Computed values

Within PBEsol, a neutral vacancy on the barium sublattice (V$_{\mathrm{Ba}}$) in BiAgBa (space group P6$_{3}$/mmc) (pure-element reservoirs, 24-atom supercell) is found to have a defect formation enthalpy ΔH$_{f}$ of 3.9 eV.